Simulation summary

| compound | symmetry | method | result |
|---|---|---|---|
| Sc₂PtIn | #123 | r2SCAN meta-GGA | DOS(E_F) (with SOC) 0.70 per eV per atom |
| high-temperature LiTa₃O₈ | #51 | r2SCAN+SOC | E_g (r2SCAN+SOC) 2.88 eV |
| Cs₂ThI₆ | #225 | r2SCAN+rVV10 | Th–I nearest-neighbor distance 3.06 Å; Cs–I nearest-neighbor distance 4.22 Å |
| YbH2 | P63/mmc | r2SCAN meta-GGA | D(E_F) 0.13 per eV per atom |